Task: estimate the DFT-PBEsol result for a film, in (001) orientation, of CmAs (about 12 Å thick, with Sn for the outermost Cm).
Answer: D(E) averaged from about 0.2 eV below to about 0.2 eV above EF 0.266 states/eV per atom, spin polarisation of the electronic states near the Fermi level 23.87 % and highest spin moment of any atom 6.619 μ_B

Task: estimate the DFT-PBEsol result for Au₃BiInSb(010) (#11) (4.1 Å film).
Answer: average distance from each atom to its closest neighbor 2.733 Å, slab thickness between the outermost nuclei 3.412 Å and shortest interatomic distance d_min 2.659 Å

Task: estimate the mBEEF result for Al₂CuMo (#123).
Answer: formation energy -0.30 eV per atom

Task: estimate the HSE06+D3 result for AlPSSi (#156).
Answer: calculated Eg^dir 2.868 eV and orientationally averaged effective hole mass (harmonic average) 0.589 mₑ

Task: estimate the DFT-PBEsol result for neutral interstitial B (Bᵢ) in Cu₁₃Pd₃ (#38) (32-atom cell, Pd-rich).
Answer: ΔEf 0.76 eV

Task: estimate the DFT-PBEsol result for a film, in (010) orientation, of Ge₃O₄ (about 12 Å thick, with Se for the outermost O) (remark: doubtful).
Answer: E_vac − EF 4.81 eV

Task: estimate the DFT-r2SCAN result for Cd₃Ge₄N₈Zn (#1).
Answer: mean atomic volume 12.8 Å3/atom

Q: What does DFT-r2SCAN give for Au₄CuMg₂Sn (#166)?
A: The D(E) averaged from about 0.2 eV below to about 0.2 eV above EF is 0.274 states/eV per atom.

Q: What does r2SCAN+D3(BJ) give for Ti3Br2Cl4 (P1)?
A: The formation energy is -1.70 eV per atom.

Task: estimate the r2SCAN+SOC result for the (10-10) surface of Hf2GaN (P63/mmc) (8.3 Å film).
Answer: E_vac − EF 4.02 eV

Task: estimate the DFT-HSE06 result for a neutral Y vacancy in CaYPd6 (P4/mmm) (32-atom cell).
Answer: D(E) averaged from about 0.4 eV below to about 0.4 eV above EF 0.463 states/eV per atom

Task: estimate the DFT-r2SCAN result for AsGa₆P₅ (#146).
Answer: optical transition energy (median) 4.710 eV

Task: estimate the DFT-r2SCAN result for Cd on the Al site (CdAl) in AlRh₃ (#127) (1 in 8).
Answer: unit-cell edge length a 5.207 Å, c-axis length 4.091 Å, average distance from the impurity site to the 8 nearest atoms 2.657 Å and relative variation of the volume per atom 1.395 %

Q: What does DFT-PBEsol give for Zr substituting for Sc (16-fold site) in Sc3Pt7Si4 (P-1) (1 in 6)?
A: The D(E) averaged from about 0.4 eV below to about 0.4 eV above EF is 0.498 states/eV per atom.

Q: What does DFT (LDA) give for W on the Ge site (WGe) in alpha-quartz GeO₂ (#152) (1 in 9)?
A: The total spin magnetic moment of the cell is 1.926 μ_B and the highest spin moment of any atom is 1.336 μ_B.

Task: estimate the PBEsol+SOC result for Bi₂U(100) (#129) (8.8 Å film) (remark: not the ground state).
Answer: net spin moment 0.63 μ_B/atom

Q: What does DFT-HSE06 give for the (010) surface of HfSiC2 (Pmc21) (18.6 Å film)?
A: The surface energy γ is 2.19 J/m².

Task: estimate the PET-MAD-S 1.6 (machine-learned potential) result for a neutral Sb vacancy in AuSnSb (P3m1) (27-atom cell, from the pure elements).
Answer: ΔEf 0.60 eV

Q: What does DFT-PBEsol give for Bi₂OSr₄(100) (#107) (12.4 Å film)?
A: The E_vac − EF is 2.96 eV.

Q: What does DFT-HSE06 give for In on the Ge site (InGe) in GeHf₂ (#140) (1 in 8)?
A: The ΔE_sub is 2.11 eV.

Q: What does DFT-r2SCAN give for CCrGaTa(112̄0) (#164) (7.5 Å film) (remark: doubtful: differences from other cells or methods may come from unequal k-meshes, smearings or other settings)?
A: The surface energy γ is 2.20 J/m².

Task: estimate the PET-MAD-S 1.6 (machine-learned potential) result for Mo₃V(010) (#71) (4.4 Å film).
Answer: surface energy γ 2.86 J/m²

Q: What does r2SCAN+D3(BJ) give for Cl on the S site (ClS) (site 3 of 7) in S₇TaTeW₃ (#1) (1 in 14)?
A: The ΔE_sub is -0.21 eV.

Q: What does HSE12 give for an ultrathin sheet of HfS₆SnZr (#146) (3 layers)?
A: The ionisation energy is 7.51 eV.